{"compound": "tetragonal Mn₂Co₄GeSb", "space_group": "P4/mmm", "method": "PBEsol", "mean atomic volume [Å3/atom]": 12.2}